Simulation summary

Ga₄Al₂P₄SbAs in Cmmm; PBEsol (remark: doubtful: the cell and its end members may not have kept one structure); ΔH_mix relative to Ga₂AlP₂As (I4/mmm) and Ga₂AlP₂Sb (I4/mmm): 8.166 meV/atom